With PBEsol+DMFT, we obtain for NbW2Pt2Al4 (C222) a largest lasting moment of a d shell in the paramagnet of 0.164 μB, a largest instantaneous moment of a d shell of 1.755 μB and a mass enhancement of the quasiparticles of 1.034.
With PBEsol+DMFT, we obtain for NaCa2Fe2N3 (sodium calcium iron nitride) (Cc) a largest lasting moment of a d shell in the paramagnet of 2.336 μB and a largest instantaneous moment of a d shell of 2.660 μB.
Calculations on molybdenum trifluoride (MoF3) (Pm-3m) with PBEsol+DMFT yield a largest lasting moment of a d shell in the paramagnet of 2.864 μB and a largest instantaneous moment of a d shell of 2.957 μB.
With PBEsol+DMFT, we obtain for the Mo-Co-Cu compound Mo3Co3Cu (R3m) (at 12 GPa) a largest lasting moment of a d shell in the paramagnet of 0.369 μB, a largest instantaneous moment of a d shell of 1.744 μB and a mass enhancement of the quasiparticles of 1.490.